r2SCAN+rVV10 gives an Al atom (bonded to 3 C, and to N of the surface) of intact adsorbed AlEt3 on NH/TiN(111) (1 ML, bulk-continuation N sites) (adsorbed at a surface density of 1.08 × 10¹⁴ per cm²) (remark: an idealized termination) a shortest bond length Al-C of 2.01 Å, a longest bond length Al-C of 2.02 Å, a bond length Al-N (to the surface) of 2.04 Å and a height above the adsorbate-free surface's top heavy atom of 2.2 Å.